{"compound": "alpha-Ga2O3", "space_group": "R-3c", "system": "Ni on Ga's site", "method": "hybrid DFT (HSE06)", "distance from the Ni atom to its nearest neighbour, O (charge +3) [Å]": 1.80, "displacement of the Ni atom from the lattice site (charge +3) [Å]": 0.30, "distance from the Ni atom to its nearest neighbour, O (charge +2) [Å]": 1.84, "displacement of the Ni atom from the lattice site (charge +2) [Å]": 0.23, "distance from the Ni atom to its nearest neighbour, O (charge +1) [Å]": 1.89, "displacement of the Ni atom from the lattice site (charge +1) [Å]": 0.17}